DFT results

ScZr2Fe [Pnma], point defect W_Sc, 12.5% W doping | DFT (r2SCAN) | lattice parameter a 6.258 angstrom | lattice parameter b 8.884 angstrom | c 5.704 angstrom | ⟨d⟩ from the doped site to its 2 NNs 2.380 angstrom | change in cell volume per atom -1.392 %
Ga8Te3Se4S [P1], point defect Br_Te (site 1 of 3), substituted fraction x = 1/6 | rVV10 | lattice parameter a 3.949 angstrom | lattice parameter b 6.850 angstrom | c 16.75 angstrom | ⟨d⟩ from the doped site to its 3 NNs 2.728 angstrom | change in cell volume per atom -0.268 %
kagome-staircase Ni3V2O8, point defect Sb_Ni (site 1 of 2), substituted fraction x = 1/6 | DFT (r2SCAN) (remark: doubtful) | lattice parameter a 5.885 angstrom | lattice parameter b 11.47 angstrom | c 8.375 angstrom | ⟨d⟩ from the doped site to its 6 NNs 2.002 angstrom | change in cell volume per atom 3.242 %
Ga2B3N3As2 [Cm], Ge substituting for As (3-fold site), 16.7% Ge | DFT (r2SCAN) | lattice parameter a 10.53 angstrom | lattice parameter b 3.026 angstrom | c 7.754 angstrom | ⟨d⟩ from the doped site to its 3 NNs 2.026 angstrom | change in cell volume per atom -0.244 %